* δ-Al3FeSi2 [Pbcn, orthorhombic], Sb on the Si site (SbSi), site fraction 1/8: HLE17 density of states N(E) averaged over approximately EF ± 0.4 eV 0.234 states/eV per atom